{"formula": "cubic diamond (carbon)", "case": "ruthenium substitutional", "xc": "DD-RSH-CAM", "shortest Ru–C separation, defect charge +1 [Å]": 1.81, "magnitude of the Ru displacement from its lattice site for defect charge +1 [Å]": 0.03, "shortest Ru–C separation, defect charge 0 [Å]": 1.80, "magnitude of the Ru displacement from its lattice site for defect charge 0 [Å]": 0.01, "shortest Ru–C separation, defect charge -1 [Å]": 1.80, "magnitude of the Ru displacement from its lattice site for defect charge -1 [Å]": 0.14}